* ScTi2InN in P4/mmm: r2SCAN volume per atom 15.7 Å³/atom
* Pd9Ni2Te in P4/mmm: MACE-MPA-0 (machine-learned potential) elastic constant C44 60.16 GPa, VRH Poisson's ratio 0.365, aggregate compressional wave velocity VP 4.306 km/s, aggregate shear-wave velocity VS 1.986 km/s, Debye temperature (elastic) 268.7 K
* La2CCl2 in P-3m1, on the lattice of Gd2CCl2: HSE06+D3(BJ) computed VBM–CBM gap 0.79 eV
* C30H20 in P-1, at 2 GPa: HSE06+D3 volume change -11.73 %